Computed values

Formula  Space group  Theory  Density of states N(E) averaged over approximately E_F ± 0.4 eV [states/eV per atom]  Maximum atom-resolved spin moment [μB]
Ir₇Mn  I4/mmm  DFT (r2SCAN)  0.891  3.715